Crystal  Space group  Method  Alloy formation energy referenced to the Fm-3m phases of platinum and palladium [meV/atom]
L12 Pd3Pt  -  PBEsol  -14.82
L10 PdPt  P4/mmm  EAM (force field)  12.13